crystal  symmetry  case  functional  WF [eV]  experiment
Pt2BeZn  Fm-3m  (100) face  GGA-PBE  4.29  -
tetragonal WSi2  I4/mmm  (001) face  GGA-PBE  4.51  WSi2 (I4/mmm): work function 4.7 eV (300 K)
B2 YIn  Pm-3m  (110) surface  r²SCAN  3.67  -
NiFe2As2Te4  P2_1/c  (010) face, no spin  r2SCAN+rVV10  4.92  -
Ra3ScPo2S3  P63/mcm  (21-30) surface  r2SCAN+rVV10  2.35  -
YZrSb  I4/mmm  (001) face  r2SCAN+rVV10  2.52  -
Li2AuGe  F-43m  (110) surface  GGA-PBE  4.00  -
Ca3La8N9H2  C2/m  (010) face  r2SCAN+rVV10  2.20  -
BaThBi4  Cmcm  (151) surface  r2SCAN+rVV10  3.72  -
Lu3In5  Cmcm  (110) face  GGA-PBE  3.95  -
ErPt  Pnma  (001) face  r²SCAN  3.32  -
hcp Hf  P6_3/mmc  (11-20) face  r²SCAN  3.11  Hf (P63/mmc): work function 3.9 eV (commercially pure, 0.2-3% Zr)